When Tiᵢ× in orthorhombic TiAlCuS₄ in Imma (28-atom supercell) is calculated with DFT-r2SCAN, the maximum host-atom displacement is 0.312 Å.
We ran DFT-r2SCAN on Nᵢ× in monoclinic ordered Sc₀.₁₂₅In₀.₁₂₅Al₀.₇₅N in C2/m (32-atom supercell) and found that its maximum host-atom displacement is 0.650 Å.
When Yᵢ× in tetragonal YBaB₁₂ in P4/mmm (28-atom supercell) is calculated with DFT-r2SCAN, the maximum host-atom displacement is 1.131 Å.
We ran DFT-r2SCAN on Hᵢ× in tetragonal Cr₄W in I4/m (25-atom supercell) and found that its maximum host-atom displacement is 0.078 Å.
We ran DFT-r2SCAN on Agᵢ× in orthorhombic Ag₃Sr₅ in Fmmm (32-atom supercell) and found that its maximum host-atom displacement is 0.782 Å.
When Sᵢ× in hexagonal ordered W₀.₇₅Mo₀.₂₅S₁.₅Se₀.₅ in P-6m2 (36-atom supercell) is calculated with r²SCAN+rVV10, the maximum host-atom displacement is 1.797 Å.
We ran DFT-HSE06 on Hᵢ× in rhombohedral CdCsN₃O₆ in R3 (33-atom supercell) and found that its maximum host-atom displacement is 0.219 Å.
We ran DFT-r2SCAN on Geᵢ× in monoclinic Ge₂Si₉C in Cm (36-atom supercell) and found that its maximum host-atom displacement is 0.304 Å.
We ran DFT-r2SCAN on Hᵢ× in tetragonal Co₂MnMo in P4/mmm (32-atom supercell) (remark: doubtful) and found that its maximum host-atom displacement is 0.045 Å.
When Nᵢ× in hexagonal Hf₃SrN₄ in P6₃/mmc (48-atom supercell) is calculated with DFT-r2SCAN, the maximum host-atom displacement is 0.786 Å.
We ran DFT-r2SCAN on a neutral He interstitial in Cr2AgS4 in I41/amd (28-atom cell) (remark: doubtful: the cell, or its vacuum, may be too small for this result) and found that its maximum host-atom displacement is 0.802 Å.
When a neutral N interstitial in AgZn5Ga4 in R-3m (40-atom cell) is calculated with DFT-r2SCAN, the maximum host-atom displacement is 0.277 Å.